Simulation summary

## the reaction CH2C(O)N* → CH2CN* + O* on Cu(111)
rev-vdW-DF2 results
remark: not checked against measurements
reaction energy (each species adsorbed separately): 0.15 eV

## the reaction H2O* + I* → HI* + OH* on Si-terminated NiSi2(111)
r2SCAN+rVV10//rev-vdW-DF2 results
remark: not checked against measurements
reaction energy (each species adsorbed separately): 0.29 eV

## hydroxylated β-Ga2O3(010) surface (5.8 terminal OH nm⁻², 5.8 bridging OH nm⁻²), reaction O-H* + Sn(tBu)(NMe2)3 → O-Sn(tBu)(NMe2)2* + HNMe2 (first ligand exchange), in-plane supercell area 1.37 nm²
RPBE//r2SCAN+rVV10 results
remark: not checked against measurements; other bonds change too
reaction energy (from the separated reactants to the separated products): -0.08 eV
reaction energy (from the separated reactants to the adsorbed products, before desorption): 0.90 eV

## Cu2O(100) with 5.6 bridging OH per nm² (a model of copper's native oxide), reaction C3H9OSi* + H2 → C3H10OSi + H* at a full inhibitor layer of (dimethylamino)trimethylsilane (bound by SiMe3(NMe2) + H* → SiC3H9* + C2H7N; 2.8 per nm²), 1.43 nm² cell
HSE06-D3(BJ)//r2SCAN+rVV10 results
remark: r2SCAN+rVV10 missed its lab check on layers' densities and losses; the gaseous product is hardly bound there
reaction energy (from the separated reactants to the adsorbed products): 0.61 eV

## reaction N2* → 2 N* on Si-terminated C54-TiSi2(111)
RPBE//rev-vdW-DF2 results
remark: not checked against measurements
reaction energy (each species adsorbed separately): -1.49 eV

## COH(ads) → OH(ads) + C(ads) on Mo(110)
r2SCAN+rVV10//rev-vdW-DF2 results
remark: not checked against measurements
reaction energy (each species adsorbed separately): -1.63 eV

## CH3CH2CH3(ads) → CH3CH2CH2(ads) + H(ads) on the Co(0001) surface
r2SCAN+rVV10//rev-vdW-DF2 results
remark: not checked against measurements
reaction energy (each species adsorbed separately): -0.18 eV

## elementary step TaI5* + AlI3* → AlI4* + TaI4* on Al-terminated Al3Ta(110)
RPBE//rev-vdW-DF2 results
remark: this method puts whole depositions too far uphill; a bond is so stretched that an adsorbate may be little more than its pieces
reaction energy (each species adsorbed separately): -0.39 eV